Simulation summary

SrCa2Cu3O6 (space group C2/m); GAM; atomic volume: 13.1 A^3/atom
Pt2Fe3Si2 (space group C2/m); DFT (r2SCAN); atomic volume: 13.1 A^3/atom
ruthenium metal(0001) (space group R-3m, rhombohedral), 17.1 Å film; optB86b-vdW; specific surface energy: 2.94 J m-2
CsCl-type PdAl, Ge_Al center, 1 in 16; DFT (r2SCAN); density of states N(E) averaged over approximately EF ± 0.4 eV: 0.322 states/eV per atom
BeHg5Te6 (space group Cm, monoclinic), Ga_Hg center (site 1 of 3), 1 in 15; hybrid DFT (HSE06); substitution energy: 0.45 eV
Cs2TlMnCl6 (space group Fm-3m); DFT (PBEsol); lowest optical-branch frequency at the BZ center (negative for an imaginary mode): 29.05 1/cm
Fe15GaGe4 (space group P4/mmm, tetragonal), Si_Ge center (site 2 of 2), 12.5% Si; DFT (PBEsol); density of states N(E) averaged over approximately EF ± 0.4 eV: 0.824 states/eV per atom; spin polarisation in the vicinity of the Fermi level: -49.86 %; total spin magnetic moment of the cell: 63.9 μ_B; largest atomic spin magnetic moment: 2.295 μ_B
Hf5PtZn4 (space group P4/mmm, tetragonal); PET-OMat-S (machine-learned potential); E_form: -0.36 eV per atom
Mo2WPt6Cu2Ni (space group Amm2, orthorhombic); rev-vdW-DF2; density of states N(E) averaged over approximately EF ± 0.4 eV: 0.827 states/eV per atom
Pb4SnSe2Te3(100) (space group I4mm, tetragonal), 6.7 Å film; hybrid DFT (HSE06); electron affinity: 3.96 eV
Ni2AlP (space group P21/c); MACE-MPA-0 (machine-learned potential); atomic volume: 12.5 A^3/atom
Ba8La (space group I4/mmm), neutral Ba vacancy (next to 11 Ba and 1 La), 27-atom cell; HISS; density of states N(E) averaged over approximately EF ± 0.4 eV: 1.534 states/eV per atom
Zr2Si (space group I4/mcm); TM; density of states N(E) averaged over approximately EF ± 0.4 eV: 0.568 states/eV per atom
Pt5Pd (space group P2/m, monoclinic); DFT (PBEsol); density: 19.83 g/cm^3; average nearest-neighbor distance: 2.709 Å; mean separation ⟨d⟩ between palladium and its 12 closest neighbors: 2.819 Å
In2AlP3(010) (space group Cm, monoclinic), 12.2 Å film; HSE12; theoretical bandgap: 2.08 eV
ordered Cd0.4Zn0.6Se0.3S0.1Te0.6 (space group Cm, monoclinic); PET-MAD-S 1.6+D3(BJ) (machine-learned potential); transverse wave speed cT in a polycrystalline solid: 1.872 km/s; ΘD (elastic): 206.3 K